| Compound | Case | Theory | Remark | Lower limit of the common logarithm of the Pt(111)-to-SiO2 uptake-rate ratio at 250 °C | Lower limit of the common logarithm of the Pt(111)-to-SiO2 uptake-rate ratio at 400 °C | Lower limit of the common logarithm of the Pt(111)-to-SiO2 uptake-rate ratio at 550 °C | Upper bound on log10 of the uptake-rate ratio, Pt(111) to SiO2, at 250 °C | Upper bound on log10 of the uptake-rate ratio, Pt(111) to SiO2, at 400 °C | Upper bound on log10 of the uptake-rate ratio, Pt(111) to SiO2, at 550 °C |
|---|---|---|---|---|---|---|---|---|---|
| clean Pt(111) vs. amorphous SiO2 with 4.1 OH/nm² | initial uptake of MoO2Br2 with no inhibitor, precursor partial pressure 10 Pa | transition-state theory on r2SCAN+rVV10 (no better than guessing on published processes) | this method missed its lab check on sticking probabilities; first steps on ideal surfaces, not a film's selectivity; one patch of a glass that a learned potential made; the limits are for a further step that takes 1 s or no time; the slab has a lower form; this approach missed its lab check on selectivity | 2.2 | 2.8 | 1.0 | 4.6 | 4.7 | 4.7 |